First-principles data

PuTl₄S₄ (space group C2/m, monoclinic)
functional: r²SCAN+rVV10
Tl 6s PDOS per atom integrated over occupied states: 1.8
occupied Tl 6s band center relative to the valence band maximum: -4.38 eV
Tl 6p PDOS per atom integrated over occupied states: 1.0
Pu 6d PDOS per atom integrated over occupied states: 2.3
Pu 5f PDOS per atom integrated over occupied states: 5.0
occupied Pu 5f band center relative to the valence band maximum: -1.47 eV